Formula & Space group & Case & Method & Result \\
\hline
zinc-blende GeSi & F-43m & interstitial Mn & HSE06 hybrid DFT & minimum Mn–Si interatomic distance in charge state +2 2.49 angstrom; minimum Mn–Si interatomic distance in charge state +1 2.41 angstrom; minimum Mn–Si interatomic distance in charge state 0 2.38 angstrom \\
Si & - & substitutional Mn impurity (Mn$_\text{Si}$) & HSE06 hybrid DFT & minimum Mn–Si interatomic distance in charge state +1 2.46 angstrom; manganese displacement from the lattice site in the +1 charge state 0.10 angstrom; minimum Mn–Si interatomic distance in charge state 0 2.43 angstrom; manganese displacement from the lattice site in the 0 charge state 0.01 angstrom; minimum Mn–Si interatomic distance in charge state -1 2.41 angstrom; manganese displacement from the lattice site in the -1 charge state 0.04 angstrom \\